Calculated properties

[r²SCAN+rVV10 and r²SCAN] ordered Mg₀.₅Cd₀.₅Se (#8) (remark: signs depend on the cell's orientation): d11 = -5.2 pC/N, d12 = 2.5 pC/N, d13 = 2.7 pC/N, d15 = -4.5 pC/N, d24 = 8.6 pC/N, d26 = 4.4 pC/N
[r²SCAN+U and HSE06] Mg2InMoO6 (P1) (remark: signs depend on the cell's orientation): d11 = 0.4 pC/N, d12 = 1.9 pC/N, d13 = 0.4 pC/N, d14 = -0.3 pC/N, d15 = 11.1 pC/N, d16 = -5.8 pC/N